Q: What does PBEsol ΔSCF on r2SCAN+rVV10 geometries give for an Al atom (in AlCl2; bonded to 2 Cl, and to 3 O of the surface) of the adsorbed product of the step O-H* + AlCl3 → O-AlCl2* + HCl on α-Al2O3 (0001) (hydroxylated, bridging OH: 15.3 nm⁻²) (surface concentration Γ = 0.73 nm⁻²) (remark: not checked against measurements; the product may have lower forms)?
A: The Al 2p3/2 core-level shift with respect to Al bound to 3 Cl atoms in gaseous AlCl3 is -3.98 eV.